Calculated properties

compound & space group & method & remark & mixing enthalpy with respect to P21/c HfO2 and P21/c WO2 [meV atom⁻¹] \\
\hline
triclinic HfW3O8 & P1, #1 & revTPSS & doubtful: it includes the strain energy of another functional's geometry & 77.29 \\